Simulation summary

Co2TiSi (Fm-3m) / r²SCAN / spin polarisation of the current, negative for the minority spin: 100 % / lowest plasma frequency of any direction: 2.99 eV / highest plasma frequency of any direction: 2.99 eV / resistivity times mean free path: 25.0 10⁻¹⁶ Ω m² / resistivity times mean free path, along the best axis: 25.0 10⁻¹⁶ Ω m² / resistivity times mean free path, along the worst axis: 25.0 10⁻¹⁶ Ω m²
Fe5Ni3 (P4/mmm), (104)-oriented surface, slab: large / RPBE / adsorption energy of H by RPBE: -0.565 eV